Calculated properties

crystal	symmetry	method	volume [Å³ per atom]
AgZnInTe3 (silver zinc indium telluride)	I-42d	r2SCAN+rVV10	31.6